Simulation summary

crystal; theory; remark; result
Au (100)–1L BiOBr interface; r²SCAN+rVV10 with HSE06 band edges; this method failed a lab check: a barrier's change between two contacts, against spectra; Schottky barrier height for holes 3.306 eV
MgRh/3C-SiC (110) interface; r2SCAN; -; interfacial energy σ 0.94 J m-2